VTa5CN5 (P3m1, trigonal), neutral Vac_C defect, vs. pure elements, 48 atoms/cell
functional: PET-MAD-S 1.6 (machine-learned potential)
E_form: 2.05 eV

WV2HfO10 (P4, tetragonal), neutral O_i defect, vs. pure elements, 28 atoms/cell
functional: r²SCAN
E_form: 0.39 eV

VSr3Si2O8 (P-3m1, trigonal), neutral Vac_Sr defect (6-fold site), vs. pure elements, 42 atoms/cell
functional: r²SCAN
E_form: 4.25 eV

CoV5 (Cmmm, orthorhombic), neutral Vac_V defect (next to 4 Co and 4 V), 36-atom supercell, Co-rich conditions
functional: PET-OMat-S (machine-learned potential)
E_form: 2.19 eV

Bi3Te2Se (P-3m1), neutral Te vacancy (site 2 of 2), 36-atom cell, from the pure elements
functional: PET-OMat-S (machine-learned potential)
remark: doubtful: it includes the strain energy of another functional's geometry
E_form: 1.46 eV

AuNiTe4 (P2/m, monoclinic), neutral H_i defect, vs. pure elements, 24 atoms/cell
functional: BEEF-vdW
remark: doubtful: it includes the strain energy of another functional's geometry
E_form: 0.82 eV

TaTi2B6 (P-31m, trigonal), neutral H_i defect, vs. pure elements, 27 atoms/cell
functional: PET-OMat-S (machine-learned potential)
E_form: 1.84 eV

NbHf2C3 (P-3m1, trigonal), neutral V_C defect (next to 3 Hf and 3 Nb), vs. pure elements, 24 atoms/cell
functional: r²SCAN
E_form: 1.41 eV

Zn5AuNi6 (P2/m, monoclinic), neutral Au_Ni defect (next to 2 Au, 4 Ni and 6 Zn), vs. pure elements, 24 atoms/cell
functional: optB86b-vdW
remark: doubtful: it includes the strain energy of another functional's geometry
E_form: 0.72 eV

WNbGeSi3 (P4mm, tetragonal), neutral V_Ge defect, vs. pure elements, 24 atoms/cell
functional: MS-PBEl
remark: doubtful: it includes the strain energy of another functional's geometry
E_form: 2.95 eV

AsS (C2/m, monoclinic), neutral F_i defect, 36-atom supercell, As-rich conditions
functional: LDA
remark: doubtful: it includes the strain energy of another functional's geometry
E_form: -2.90 eV

ordered Mg0.125Zn0.875O (C2/m, monoclinic), neutral V_O defect (site 1 of 4), vs. pure elements, 48 atoms/cell
functional: r²SCAN
E_form: 5.24 eV